Calculated properties

formula  symmetry  system  method  mean outward relaxation of the nearest neighbours around the defect [Å]  maximum host-atom displacement Δr_max [Å]
tantalum tungsten selenide TaWSe₄  P-6m2, #187  neutral missing Ta atom, 24-atom simulation cell  PBE+D3(BJ)  0.006  0.088
Th-Ni compound Th₂Ni₁₇  P6₃/mmc, #194  neutral missing Ni atom (14-fold site), 38-atom simulation cell  DFT (r2SCAN)  -0.009  0.207
scandium gallium oxide ScGa₃O₆  Cm, #8  neutral missing O atom (next to 3 Ga), 30-atom simulation cell  DFT-PBE  -0.189  0.365
GeSiO₄  P-42₁m, #113  neutral missing O atom (next to 2 Ge and 1 Si), 24-atom simulation cell  DFT-PBEsol  -0.176  0.608
lithium tantalum niobium oxide Li₂TaNbO₆  R3, #146  neutral missing Nb atom, 40-atom simulation cell  DFT-PBE  0.280  0.808
kochkarite (PbBi₄Te₇)  -  neutral missing Bi atom (site 2 of 2), 36-atom simulation cell  PBE+D3(BJ)  -0.085  0.225
YCoGa5  P4/mmm  neutral Ga vacancy (12-fold site), 28-atom cell  DFT-PBE  -0.028  0.056
ZrTa4C5  C2/m  neutral Ta vacancy (site 1 of 2), 30-atom cell  DFT (r2SCAN)  0.087  0.140
TiFeO3  R3c  neutral Ti vacancy, 40-atom cell  DFT-PBE  0.197  0.269
CuAu-ordered Ga₂PAs  -  neutral missing P atom, 32-atom simulation cell  DFT (LDA)  -0.225  0.247
indium aluminum phosphide In₆AlP₇  I-4m2, #119  neutral missing P atom (site 3 of 4), 28-atom simulation cell  DFT (LDA)  -0.143  0.693
La2NiZnO6  R-3  neutral La-on-Ni antisite, 40-atom cell  DFT-PBEsol  0.277  0.542